[r²SCAN] CaPaAsO2 [I4mm]: ΔEf = -2.87 eV per atom
[r²SCAN] Tl₃Al₂F₉ [R-3c, No. 167]: ΔEf = -3.04 eV per atom
[r²SCAN] Zr₂Au₆In [C2/m, No. 12]: ΔEf = -0.49 eV per atom
[r²SCAN] HfTiCoNi [F-43m]: ΔEf = -0.34 eV per atom
[r²SCAN] Sc₅Si₂Te [I4/mcm, No. 140]: ΔEf = -0.84 eV per atom
[r²SCAN] Mg₆Ag₅ [Immm, No. 71]: ΔEf = -0.16 eV per atom
[r²SCAN] YNb₂Co₉ [R-3m, No. 166]: ΔEf = -0.05 eV per atom
[r2SCAN+U+rVV10] Hg₂CrF₈ [C2/m, No. 12]: ΔEf = -2.06 eV per atom
[r2SCAN+rVV10] Rb₂PbCe₂S₆ [C2/m, No. 12]: ΔEf = -1.67 eV per atom
[r2SCAN+U] Na2CuP4O12 [C2/c]: ΔEf = -2.31 eV per atom
[r²SCAN] LaIn2Ge2 [P-3m1]: ΔEf = -0.46 eV per atom
[r²SCAN] ZnAuF₆ [P2₁/c, No. 14]: ΔEf = -1.60 eV per atom
[r²SCAN] La₂Ni₇P₄ [Pmn2₁, No. 31]: ΔEf = -0.89 eV per atom
[r²SCAN] Rh₂SiSb [Pmc2₁, No. 26]: ΔEf = -0.63 eV per atom
[r2SCAN+rVV10] Cs₃Y₃NpSe₈ [R-3m, No. 166]: ΔEf = -1.97 eV per atom
[r²SCAN] Sr3Pd3Al8 [Immm]: ΔEf = -0.53 eV per atom
[r²SCAN] Na4Tl3CoO8 [R-3m]: ΔEf = -1.23 eV per atom
[r²SCAN] Sc₂Ni₄AlGe₃ [P-4m2, No. 115]: ΔEf = -0.64 eV per atom
[r²SCAN] Co₂₅Ni₄ [I-43m, No. 217]: ΔEf = 0.06 eV per atom
[r²SCAN] Ni₆PdPt₂ [P4₂/mnm, No. 136]: ΔEf = -0.06 eV per atom
[r2SCAN+rVV10] C₁₆H₈F₄N₂S₂ [P2₁/c, No. 14]: ΔEf = -0.18 eV per atom
[r2SCAN+rVV10] KHgSbS3 [C2/c]: ΔEf = -0.66 eV per atom
[r²SCAN] YbRh2 [Fd-3m]: ΔEf = -0.64 eV per atom
[r²SCAN] LaYAl₆ [R3m, No. 160]: ΔEf = -0.43 eV per atom